We ran r2SCAN on Ni3Sn-type Ti3In ((0001) in-plane biaxial strain of -0.5%) and found that its volume is 17.9 Å³ per atom.
We ran RS-DDH on Mg4WTe3O16 [C2] and found that its computed band gap is 5.08 eV.
We ran SOGGA11 on Cu4MnTe3Se [Cm] and found that its net moment is 0.34 μB per atom.
When C2H7N3O2 [P-1] ((010) in-plane biaxial strain of +2.4%) is calculated with optB88-vdW, the computed smallest direct gap is 3.897 eV.
When C10H6O2 [P-1] (pressure: 0.5 GPa) is calculated with r2SCAN+D3(BJ)-ATM, the mean electron mass is 2.12 electron masses.
When Pt2Te3 [R-3m] is calculated with HSEsol, the computed band gap is 0.00 eV.
When La2PbTiO6 [R3] is calculated with r2SCANh, the computed smallest direct gap is 3.689 eV and the median energy of the optical transitions is 7.705 eV.
We ran HSE06 on CGa4Cl6O [R3m] and found that its computed band gap is 3.56 eV.
When beta-BaHfP2O8 is calculated with r2SCAN (remark: doubtful), the hole mass (harmonic mean over directions) is 2.745 m_e.
We ran PBEsol on Mn4Ni5 [I4/mmm] ((001) in-plane biaxial strain of +3%) (remark: not the ground state) and found that its net moment is 1.61 μB per atom.
When Sc4FeZnAlGa [R3m] is calculated with PET-OMat-S (machine-learned potential), the elastic constant C44 is 35.48 GPa, the Poisson's ratio (Hill average) is 0.261, the longitudinal speed of sound in a polycrystal is 5.312 km/s, the transverse speed of sound in a polycrystal is 3.021 km/s and the elastic Debye temperature is 380.4 K.
We ran PET-OMat-S (machine-learned potential) on WAg7 [I4/mmm] and found that its energy of formation is 0.42 eV per atom.
We ran WC on Cs2Mg2Zn6As3P3 [C2] (C2 ordered phase, 67% dissimilar pairs) and found that its computed smallest direct gap is 0.488 eV.
When PtNiSi2 [Pm] is calculated with WC, the density of states within about 0.4 eV of the Fermi level is 0.291 states/eV per atom.
When Hf9Ta2NbO3 [P-3m1] is calculated with MS0, the density of states within about 0.4 eV of the Fermi level is 0.633 states/eV per atom.
We ran HSE06 on Ca2MnS3 [P-3m1] (remark: not the ground state) and found that its mean electron mass is 0.41 electron masses.
When Pt3B2 [Imma] is calculated with PET-OMat-S (machine-learned potential) (remark: without LO-TO splitting), the top optical phonon is 579 cm⁻¹.
We ran HSE06 on Cr2GaN [R3m] (no spin) and found that its computed band gap is 0.00 eV.
We ran HSE06 on HfSTe [F-43m] and found that its computed smallest direct gap is 0.341 eV, its shear modulus (Hill average) is 23.18 GPa, its Young's modulus (Hill average) is 58.02 GPa, its elastic constant C11 is 63.61 GPa, its elastic constant C12 is 26.61 GPa and its elastic constant C44 is 26.95 GPa.
When Ba2CoKN [P4/mmm] is calculated with PET-OMat-S (machine-learned potential) (remark: without LO-TO splitting), the top optical phonon is 592 cm⁻¹.
We ran PBEsol on Fe2Pd6Au [Fmmm] (ferromagnetic (010) sheets with alternating magnetization) and found that its volume is 14.3 Å³ per atom.
We ran CAM-B3LYP on C5H4N2O3S2 [P-1] ((001) in-plane biaxial strain of -2.4%) and found that its computed band gap is 5.94 eV.
We ran r2SCAN+rVV10 on PTe [Cmcm] (remark: doubtful: two programs disagree under rev-vdW-DF2) and found that its energy of formation is 0.44 eV per atom.
We ran PBEsol+DMFT on YTiBr6 [Fm-3m] and found that its computed band gap is 0.61 eV.